Simulation summary

Calculations on the etch step *WI3 + *I → WI4(g) (the W is an adatom, and takes I from the terrace) on I-covered W(110) (3.5 I atoms per nm² on the terrace) (1.13 nm² cell) with r2SCAN+rVV10 (remark: not checked against measurements; other bonds change too) yield an activation energy of 0.37 eV and an Ea,rev (from the adsorbed products) of 0.03 eV.
Calculations on the gas-phase dissociative ionization e⁻ + Hf(EtCp)(NMe2)2 → Hf(NMe2)2⁺ + EtCp + 2 e⁻ with r2SCAN-D4//ωB97X-D3(BJ) (remark: not checked against measurements) yield a thermodynamic threshold energy at 0 K of 9.79 eV.
Calculations on As_Ga in zinc-blende GaP (charge +2, no free-carrier scattering) with PBEsol (partly with r2SCAN force constants) + T-matrix and Boltzmann transport (remark: the same calculation in r2SCAN missed its lab check on dopants that give free carriers; the defect's scattering is probably a little low) yield a defect concentration for a 10% reduction in lattice thermal conductivity at 300 K of 3e+19 cm^-3 and a defect concentration for a 50% reduction in lattice thermal conductivity at 300 K of 5e+20 cm^-3.
With CCSD(T)//ωB97X-D3(BJ), we obtain for the gas-phase dissociative ionization e⁻ + Sn(CF3) → Sn + CF3⁺ + 2 e⁻ (remark: not checked against measurements; an atom's spin-orbit lowering may be too small) a thermodynamic threshold energy at 0 K of 11.34 eV.
With PBEsol, we obtain for wurtzite AlN alloyed with Lu at 8.33% of the cation sites ((0001) film at +3% biaxial strain, one quasi-random Al44Lu4N48 cell, uniform polarization reversal through the layered hexagonal structure) (remark: not checked against measurements) a ferroelectric switching barrier of 162.6 meV per formula unit, an energy difference between the reversed and initial states at fixed dopant positions of 0.2 meV per formula unit and a spontaneous polarization Ps (half the switched charge along c) of 110.9 μC/cm².
Calculations on Ti_Al at the 180° (11-20) domain wall in wurtzite AlN (the armchair inversion boundary, charge +1, one defect per 107 Å² of wall, wall moving held flat) with HSE06 on r2SCAN+rVV10 geometries (remark: not checked against measurements; uncorrected for its images' field, which can attract the wall) yield an energy barrier for the DW to step through the point defect, easy direction of motion of 1.774 eV, an energy barrier for the DW to step through the point defect, hard direction of motion of 1.775 eV, an overall energy barrier for the domain wall to pass the defect, easier direction of 2.103 eV and a maximum cumulative energy rise as the domain wall passes the defect, harder direction of 2.103 eV.
With transition-state theory on optB88-vdW//r2SCAN+rVV10, we obtain for the reaction C4H12NOSi* + H* → C4H13NOSi at a full inhibitor layer of bis(dimethylamino)dimethylsilane (bound by SiMe2(NMe2)2 + H* → SiC4H12N* + C2H7N; 2.0 per nm²) on β-Si3N4(0001) with 6.0 × 10¹⁴ cm⁻² OH and 6.0 × 10¹⁴ cm⁻² NH (1.50 nm² cell) (remark: r2SCAN+rVV10 missed its lab check on layers' densities and losses; the adsorbed product is no minimum; the product isn't quite the equation's; the products lie above the transition state; the slab has a lower form) a log10 of the net turnover frequency in s⁻¹ at 150 °C, neglecting competing reactions of -31.8, a log10 of the net turnover frequency in s⁻¹ at 250 °C, neglecting competing reactions of -21.9, a log10 of the net turnover frequency in s⁻¹ at 350 °C, neglecting competing reactions of -15.2 and a log10 of the net turnover frequency in s⁻¹ at 450 °C, neglecting competing reactions of -10.3.
With r2SCAN-D4//ωB97X-D3(BJ), we obtain for the ZnBr + Br⁺ + 2e⁻ channel in the electron ionization of gas-phase ZnBr2 (remark: not checked against measurements) a thermodynamic threshold energy at 0 K of 15.64 eV.
With r2SCAN+rVV10, we obtain for the band of the bend of GeH bonded to three Ge (2 modes per cell) at the reacting site before the step SiH2Cl2(g) → SiHCl2* + H* (at two bonded surface atoms (bare Ge and bare Ge)) on otherwise hydrogen-terminated Ge(110) surface (1.4 nm² cell) an intensity-weighted band centre (harmonic) of 578 cm^-1 and a harmonic frequency of the deuterated isotopologue (D replacing H) of 412 cm^-1.
Calculations on InGaZnO4 (R3m) with Hf on 11.1% of the Ga sites (1.4×10²¹ cm⁻³) (crystal with Ga and Zn in separate layers, periodic array of neutral dopants, at the undoped r2SCAN lattice, no spin-orbit coupling) with HSE06 on r2SCAN geometries (remark: this method missed its lab check) yield a calculated energy gap change of the dopant-free host with an equal number of excess electrons in a homogeneous neutralizing background of -0.130 eV, an upward shift of the absorption onset energy (pristine host, same electron density, uniform neutralising background) of 1.257 eV, an optical effective mass of the undoped host with the same number of electrons added in a jellium background of 0.443 m0 and a bare plasma energy of the jellium-doped host at the same electron density of 2.06 eV.
Calculations on gas-phase NH2 elimination from SnF3(NH2)⁻ yielding SnF3⁻ with ωB97M-V//ωB97X-D3(BJ) (remark: not checked against measurements) yield a reaction energy for dissociation at 0 K of 0.72 eV.
Calculations on P6_3mc GaN with a substitutional Se_N concentration of 9.2×10²⁰ cm⁻³ (2.08% of N sites) (periodic array of neutral dopants, at the undoped r2SCAN lattice, no spin-orbit coupling) with LAK on r2SCAN geometries (remark: not checked against measurements) yield a number of free electrons donated by each dopant atom of 1.
With HSE06, we obtain for the O_i–Hf_In pair in InGaZnO4 [P2/m, No. 10] (Ga and Zn ordered in rows, charge +2, spin 1/2, on the In site with 6 O at a mean 2.19 Å, about Cs symmetry, nucleus: In with 6 O at 2.09 to 2.27 Å, 2.98 Å from the atom with the most spin, mean of 2 alike) (remark: the isotropic part lacks core polarization) an A_iso(¹¹⁵In) of -42.5 MHz and an anisotropic ¹¹⁵In hyperfine interaction constant b (A∥ = a + 2b) of 6.87 MHz.
With HSE06, we obtain for O interstitial in amorphous In-Ga-Zn-O (In:Ga:Zn = 1:3:6) (at a site where it rests at charge 0 as a peroxide ion, with O bonded to Ga at 1.94 Å, Ga at 1.97 Å, Zn at 2.35 Å, and O bonded to Zn at 2.06 Å, Zn at 2.32 Å, Zn at 2.49 Å) (remark: a learned potential made the glass; not checked against measurements, and a related check on crystals missed; a single hole may be bound too weakly; one site in one model; a lower form of another sort isn't counted) an E_CBM - E(1-/0) of 0.98 eV, an E_CBM - E(2-/1-) of 1.87 eV, an E(1-/0) - E_VBM of 1.38 eV and an E(2-/1-) - E_VBM of 0.49 eV.
Calculations on gaseous Si(OH)(OEt)3 (name: triethoxy(hydroxy)silane) with r2SCAN-D4//ωB97X-D3(BJ) (remark: not checked against measurements) yield an ionization energy without geometry relaxation of 9.21 eV and an adiabatic ionization energy of 8.96 eV.
With RPBE//rev-vdW-DF2, we obtain for the reaction NbI5(g) + 13/2 SiH3Cl(g) → NbSi2(s) + 5/4 SiI4(g) + 13/4 SiH2Cl2(g) + 13/2 H2(g) (remark: this method missed its lab check, putting depositions too far uphill) an electronic energy change of the reaction, ΔE of -1.63 eV, a free energy of reaction, ΔGr, at 200 °C and a partial pressure of 1 bar for each gas of -3.33 eV, a free energy of reaction, ΔGr, at 300 °C and a partial pressure of 1 bar for each gas of -3.65 eV and a free energy of reaction, ΔGr, at 400 °C and a partial pressure of 1 bar for each gas of -3.97 eV.
Calculations on an O vacancy near the interface of amorphous SiO2 on amorphous InGaZnO4 (1.3 Å into the amorphous InGaZnO4 from interface 1, at a site bonded to 1 Ga + 2 In) with r2SCAN (remark: one site in one model; not converged with the cell's size; a lower structure may be missing; the same calculation in HSE06 missed its lab check) yield a U_eff (q = +1) of -1.32 eV.
With a collision-limit estimate on CCSD(T)//PBE0-D3(BJ), we obtain for the gas-phase reaction In(SiH3)3 → In(SiH3)2 + SiH3 (remark: not checked against measurements) a log10 of an upper bound on the high-pressure rate constant in s⁻¹ at 200 °C of -9.3, a log10 of an upper bound on the high-pressure rate constant in s⁻¹ at 300 °C of -4.5 and a log10 of an upper bound on the high-pressure rate constant in s⁻¹ at 400 °C of -1.1.
With rev-vdW-DF2, we obtain for dissociation of adsorbed HF into F* and H* on Ru(0001) at a F precoverage of 9.8 nm⁻² (1.02 nm² cell) (remark: the barrier may be too high, as the path starts above the reactants' lowest state; the layer rearranges into a higher form than its reference, and a lower one may exist) a length of the breaking F-H bond in the transition state of 1.38 Å, a TS imaginary mode frequency with a frozen slab (absolute value) of 795 cm^-1, a net QTAIM charge on the adsorbate in the transition state of -0.35 e and a ZPE correction to the forward barrier of -0.15 eV.
With RPBE//r2SCAN+rVV10, we obtain for the reaction Sn* + F* + Sn(acac)2(g) → Sn(acac)* + SnF(acac)(g) at a top Sn atom (originally bonded to 5 O and 1 F) on fluorinated rutile SnO2 (110) facet with 9.3 × 10¹⁴ F atoms/cm² (1.29 nm² cell) (remark: not checked against measurements; sensitive to the slab's thickness) a reaction energy ΔE for taking up the ligand of 0.61 eV.
Calculations on m-HfO2(-111) with 2.3 terminal and 2.3 bridging OH nm⁻², after Cl substitution of 1.5 OH nm⁻² (1.31 nm² cell) with r2SCAN+rVV10 yield a q_Cl from Bader charge analysis, averaged over added Cl with 1 Hf in the first coordination shell of -0.74 e and an average Cl–Hf distance for added Cl with 1 bonded Hf neighbours of 2.580 Å.
Calculations on the reaction SiH2* → SiH* + H* on Si-terminated IrSi(011) (axes b < a < c) with r2SCAN+rVV10//rev-vdW-DF2 (remark: not checked against measurements) yield a surface reaction energy ΔE, each adsorbate in its own cell of -0.03 eV.
Calculations on the gas-phase dissociative ionization e⁻ + Si(nPr) → Si + nPr⁺ (rearranged) + 2 e⁻ with CCSD(T)//ωB97X-D3(BJ) (remark: not checked against measurements) yield a thermodynamic threshold energy at 0 K of 10.09 eV.
With HSE06 ΔSCF, we obtain for an Al atom (bonded to 4 O at 1.75 to 1.77 Å; 3.8 Å into the amorphous Al2O3 from the interface) in a stack of orthorhombic HfO2(100)/amorphous Al2O3 stack (remark: atoms' shifts narrowly missed their lab check; one small model of the interface; the frozen core made Al's shifts 12% off in test molecules) an Al 2p binding energy shift relative to the average inside the amorphous Al2O3 of 0.35 eV.